We ran DFT-r2SCAN on PbAg2C2O6 (space group P-3) (remark: doubtful: it includes the strain energy of another functional's geometry) and found that its formation energy from the elements is -1.09 eV per atom.

When inverse Heusler Fe2CoGe (under uniaxial strain of +2% in the [001] direction) is calculated with PBEsol+DMFT, the calculated band gap is 0.00 eV.

We ran DFT-PBEsol on Ag5Al4 (space group P-1) (-0.75% uniaxial strain along [001]) and found that its mean atomic volume is 16.1 Å³/atom.

When Cd3BeS4 (space group R-3m) is calculated with SevenNet-l3i5 (machine-learned potential), the mean atomic volume is 18.6 Å³/atom.

We ran PET-MAD-S 1.6+D3(BJ) (machine-learned potential) on KBaAs (space group F-43m) and found that its lowest Γ-point phonon frequency excluding acoustic modes (imaginary reported as negative) is 107.9 cm⁻¹.

When Zr4N2O5 (space group I4cm) ((110)-plane biaxial strain: -1%) is calculated with DFT-r2SCAN, the lowest Γ-point phonon frequency excluding acoustic modes (imaginary reported as negative) is 133.8 cm⁻¹, the average high-frequency dielectric constant is 5.975 and the polarization-averaged long-wavelength refractive index is 2.444.

When Ti5Co4Ag (space group P4/mmm) is calculated with DFT-r2SCAN (remark: doubtful), the magnetization M is 0.46 μB per atom.

We ran LAK on LiCa2AgCl6 (space group R3) (external pressure of 0.5 GPa) and found that its calculated minimum direct band gap is 4.482 eV.

We ran DFT-r2SCAN on BaLiBi (space group P63/mmc) (+3.6% shear deformation between [0001] and [1-100]) and found that its hole effective mass (harmonic mean over directions) is 0.202 m₀, its E_strain is 3.354 meV per atom and its shear stress τ is 0.895 GPa.

We ran RPA@r²SCAN on TiOF2 (space group P4/mmm) and found that its formation energy from the elements is -3.25 eV per atom.

We ran DFT-PBEsol on Al4Se4TeS (space group Pmm2) ((100)-plane biaxial strain: -3%) and found that its mean atomic volume is 26.0 Å³/atom.

When ε-Ti2N ((100)-plane biaxial strain: +1.2%) is calculated with r²SCAN+D3(BJ), the near-Fermi-level density of states (DOS, window half-width ≈ 0.2 eV) is 0.454 states/eV per atom, the E_strain is 3.778 meV per atom and the direction-averaged in-plane stress σ_ip (positive for tension) is 4.213 GPa.

When Ga6P4SbAs (space group C222) is calculated with DFT-HSE06, the calculated minimum direct band gap is 1.523 eV and the hole effective mass (harmonic mean over directions) is 0.191 m₀.

When Mg4ZrTaFe2Rh8 (space group I4/mmm) is calculated with PET-OMat-S (machine-learned potential), the formation energy from the elements is -0.49 eV per atom.

We ran DFT-PBEsol on Ca4HfZr3S12 (space group Pm) and found that its conduction-band effective mass is 0.50 m₀.

When Fe2PtNi9 (space group P4/mmm) is calculated with EAM (force field), the mean atomic volume is 11.2 Å³/atom.